formula & space group & case & functional & remark & result \\
\hline
hydroxylated bixbyite Y₂O₃ (111) surface, bridging OH density 3.1 nm⁻², following replacement of 2.1 OH nm⁻² by Cl & - & removal of one surface atom as YCl3(g), lateral cell area of 1.94 nm² & r²SCAN+rVV10 & not checked against measurements; an upper bound & E_rem, lowest value among the sites found, any ligands sourced from the surface 12.08 eV \\
tetragonal P42/nmc HfO₂ co-doped with La on 6.25% of cation sites and F on 3.12% of anion sites & - & 0 GPa, Hf₃₀La₂O₆₂F₂ quasirandom supercell, single configuration & r²SCAN+rVV10 & - & average Bader charge of La 2.15 e; average Bader charge of Hf 2.74 e; average Bader charge of O -1.37 e; average Bader charge of F -0.81 e \\
ZrCp(NMe2)3 adsorbed on fluorinated wurtzite ZnO(10-10), with 11.9 F per nm² & - & intact molecule, surface coverage 0.50 nm^-2 & r²SCAN+rVV10 & the surface is metastable, as it has a lower form; a bond of the surface opens & net charge of the adsorbed species by Bader partitioning 0.41 e; change in vacuum level on adsorption -1.41 eV \\
Cl substituting for Al at the metastable Σ5 (310)[001] symmetric tilt grain boundary in θ-CuAl₂ & - & solute coverage of one atom per 0.91 nm² & RPBE & not checked against measurements; a lower structure may exist & free-surface minus interface segregation energy per solute atom (Rice-Wang, negative = embrittling), with the solute at its as-cleaved surface site -1.41 eV \\
an interstitial N2 molecule in amorphous InGaZnO4 of low density (4.75 g/cm³) & - & at a site beside a void where it rests at charge 0 as an N2 molecule, with N bonded to no metal, and N bonded to no metal, Fermi level at the conduction band minimum, against N2 gas & HSE06 & a learned potential made the glass; not checked against measurements; without dispersion; one site in one model & E_form, charge state 0 -0.11 eV \\
Ir(111)-(2×2)-O (θ = 1/4, fcc sites) & - & N atom (bonded to N, and to Ir of the surface) of intact adsorbed N2, adsorption density 0.98 nm⁻² & r²SCAN+rVV10 & - & N–N bond length 1.11 angstrom; adsorbate–surface N–Ir bond length 1.93 angstrom; height h above the top non-H atom of the adsorbate-free slab 0.8 angstrom \\
Si₂N₂O in the amorphous state & - & reaction Si-N + HF → Si-F + H-N of one molecule with one Si-N bond, at one 1.76 Å bond picked for a low product, with the attacked Si bonded to 2 O and 2 N, and the leaving N to 3 Si at angles of 116° and 130° to the bond, before the molecule comes & r²SCAN+rVV10 & a learned potential made the glass & QTAIM charge of the attacked Si center 3.20 e; Bader charge q(N) of the leaving atom -2.32 e \\
diamond cubic Si & Fd-3m & Al on Si's site next to a vacancy of Si, charge -2, spin 1/2, about C2h symmetry, nucleus: Si with 3 Si at 2.35 to 2.41 Å and 1 Al at 2.70 Å, 3.62 Å from the atom with the most spin, mean of 2 alike & r²SCAN on HSE06 geometries & rough, as it's sensitive to the k-mesh; the isotropic part lacks core polarization & A_iso(²⁹Si) 20.8 MHz; ²⁹Si dipolar hyperfine coupling T (A∥ = a_iso + 2T) 0.58 MHz \\
breakdown of Al(CH₃)₃ already adsorbed on nickel (111) into Al(CH₃)₂* and CH₃* & - & - & rev-vdW-DF2 & this method missed its lab check; it probably has a faster way to split; no saddle, as the path falls straight to the products; the top lies below the separated reactants or products & energy of the highest point on the proposed path relative to the adsorbed reactant -0.07 eV; energy of the highest point on the proposed path relative to the gas-phase reactant -1.57 eV \\
gaseous Fe(OH) & - & name: hydroxoiron & ωB97X-D3(BJ) & a ground state's spin is unsure & d(Fe–O) 1.799 angstrom \\
AbA/BaB/AcA/CaC-stacked 4-layer MoS₂ & - & site letters run upward through the stack, cations lowercase and anions uppercase & rev-vdW-DF2 with spin-orbit coupling & not checked against measurements & CBM weight on layer 1 from the bottom 20 %; CBM weight on layer 2 from the bottom 46 %; CBM weight on layer 3 from the bottom 26 %; CBM weight on layer 4 from the bottom 8 % \\
indium monophosphide & - & iridium substitutional on indium, μ_tot(q = +1) = 1 μB, μ_tot(q = 0) = 2 μB & DD-r²SCAN & the spin is unsure; such barriers missed their lab check, and real ones can be far lower & Marcus activation energy for electron capture by the defect in charge state +1 0.48 eV; Marcus barrier height for hole trapping at the defect with charge 0 0.48 eV \\